| formula | space group | system | functional | remark | result |
|---|---|---|---|---|---|
| interstitial H near the interface of amorphous Al2O3 on amorphous In3GaZn2O8 | - | 3.6 Å into the amorphous In3GaZn2O8 from interface 2, bonded to 1 O at charge +1, bonded to 1 In + 1 Zn at charge -1 | DFT (r2SCAN) | one site in one model; one charge is only metastable; the glass itself may hold the carrier; the same calculation in HSE06 missed its lab check | (+1/-1) charge transition level above the VBM of amorphous In$_{3}$GaZn$_{2}$O$_{8}$ 2.09 eV |
| unsupported ultrathin film of alpha-phase Al$_{2}$O$_{3}$ (corundum, R-3c) consisting of 6 cation layers parallel to (11-20) | - | indexing cell 4.8 Å × 4.8 Å × 13.0 Å, H$_{2}$O uptake of 5 per 36 Å² per side | r2SCAN+rVV10 | not checked against measurements | tensile surface stress along the 5.12 Å in-plane lattice vector (compression negative) -4.41 N/m; in-plane surface stress normal to the 5.12 Å lattice vector (positive = tensile) -1.83 N/m; magnitude of the surface shear stress along the 5.12 Å cell edge 0.22 N/m |
| amorphous gallium zinc oxide (1:1 Ga:Zn) with one O replaced by N | - | on O site, pre-defect bond distances 1.83 Å to Ga and 1.97/2.07/2.31 Å to Zn, E$_{C}$ − E$_{F}$ = 0, w.r.t. ½N$_{2}$ and ½O$_{2}$ | HISS | a learned potential made the glass; not checked against measurements, and a related check on crystals missed; a single hole may be bound too weakly; one site in one model | E^f (q = 0) 4.87 eV |
| non-crystalline HfO$_{2}$ with 6.7 surface OH groups per square nanometer | - | HfCl4 adsorbed on a full inhibitor layer of methanesulfonic acid (bound by MeSO3H + OH* → CH3SO3* + H2O; 4.2 per nm²), less one molecule per cell,, cell footprint 1.19 nm², gas pressure set to 10 Pa | transition-state theory on r2SCAN+rVV10 | not checked against measurements; one patch of a glass that a learned potential made; the reference layer relaxed to a lower form; with estimated vibrations | log10(θ) at adsorption-desorption equilibrium for the intact molecule, 250 °C, reactions ignored -1.8 |
| initially clean monoclinic ZrO$_{2}$(-111) with 5.3 HF per nm² adsorbed | - | cell area 1.33 nm² | r2SCAN+rVV10 | a rebuilt layer, which a real surface needn't reach | mean net atomic charge (Bader) before modification, surface O that gains 2 added H neighbours -1.22 e; mean atoms-in-molecules (AIM) Bader charge after the modification for surface O having 2 added H in its coordination shell -1.22 e; average initial length of the O–Zr back bonds left unbroken by the modification, for surface O atoms that bond to 2 added H 1.979 Å; post-modification average O–Zr back-bond distance (unbroken bonds) at surface O sites with 2 added H 2.283 Å |
| amorphous In-Zn oxide (In:Zn = 1:2) | - | In atom (bonded to 5 O; 3.83 Å from the defect) at an O vacancy holding one H (charge -1; as H on metal; the missing O was bonded to 1 In and 2 Zn; nearest metals Zn at 1.8 Å, Zn at 2.0 Å, In at 2.2 Å, In at 3.2 Å and Zn at 3.3 Å) | DFT (r2SCAN) | such values missed their lab check, which had only other elements; a learned potential made the glass; it may ionize in a larger cell; metals trap two of the electrons, and in HSE06 such forms are almost never as stable as charge +1 | ¹¹⁵In NQCC (C_Q) 181 MHz; asymmetry parameter η of the electric field gradient tensor 0.52 |
| NiAl | Pm-3m | interstitial F, under 1 bar each of HF and H2, if no compound forms | RPBE on rescaled r2SCAN geometries | not checked against measurements | log10 of the fluorine solubility (atoms per host atom) at 100 °C -45.0; log10 of the fluorine solubility (atoms per host atom) at 400 °C -26.6; log10 of the fluorine solubility (atoms per host atom) at 800 °C -18.0 |
| isolated neutral Na–V diatomic system | - | lowest potential curve found, separated-atom asymptote set to zero | scalar-relativistic CCSD(T) | not checked against measurements | two-body interaction energy at 0.45 Å separation 764.7 eV; two-body interaction energy at 0.5 Å separation 552.7 eV; two-body interaction energy at 0.6 Å separation 309.8 eV; two-body interaction energy at 0.7 Å separation 190.4 eV; two-body interaction energy at 0.8 Å separation 126.1 eV; two-body interaction energy at 0.9 Å separation 86.32 eV |
| a-SiO$_{2}$-coated a-InGaZnO$_{4}$ | - | O atom (bonded to 2 Si at 1.63 Å with an angle of 131°; 4.9 Å from the defect's centre; 5.5 Å into the amorphous SiO2 from the interface) at an O vacancy (charge 0; 3.0 Å into the amorphous SiO2 from the interface) in a stack | hybrid DFT (HSE06) | one small model of the interface | O IAO charge (ground state) -0.92 e |
| amorphous In-Ga-Zn oxide (In:Ga:Zn = 2:2:1) | - | Zn atom (bonded to 4 O; 2.56 Å from the defect) at interstitial H (charge -1; as a hydroxyl; nearest metals Ga at 2.4 Å, Zn at 2.6 Å, Zn at 2.6 Å, In at 2.8 Å and Ga at 2.9 Å) | DFT (r2SCAN) | not checked against measurements; a learned potential made the glass; it may ionize in a larger cell; metals trap two of the electrons, and in HSE06 such forms are almost never as stable as charge +1; without the cell's charged background, about 0.2 eV higher per unit of positive charge; with the core hole its sign may differ | Zn 1s BE shift (initial state only) vs. mean Zn BE of the defect-free film -0.03 eV; Zn 1s BE shift (initial state only, same atom, defective minus pristine) -0.03 eV |
| Si/Ti-terminated (131) surface of C54-type TiSi$_{2}$ containing one N-on-Ti point defect 0.6 Å deep | - | lattice constants ordered a < b < c, nitrogen displaced from the site upon relaxation | r2SCAN+rVV10 on rescaled rev-vdW-DF2 geometries | the same calculation in rev-vdW-DF2 missed its lab check on pure metals; metastable, as the impurity lies lower away from the site | substitutional incorporation energy (N source: gaseous NH$_{3}$ minus 3/2 H$_{2}$, Ti sink: crystalline Ti) 2.93 eV; E$_{seg}$ (vs. equivalent site 4.6 Å deep, negative when this site is preferred) -1.60 eV |
| the gas-phase reaction Ge(NEt2)4 + H2O → Ge(NEt2)3(OH) + HNEt2 | - | - | transition-state theory on PBE0-D3(BJ) | not checked against measurements; the barrier from the reactants' complex may be much higher | log10 of the effective first-order rate constant in s⁻¹ for 100 Pa of coreactant at 200 °C -7.5; log10 of the effective first-order rate constant in s⁻¹ for 100 Pa of coreactant at 300 °C -5.9; log10 of the effective first-order rate constant in s⁻¹ for 100 Pa of coreactant at 400 °C -4.8 |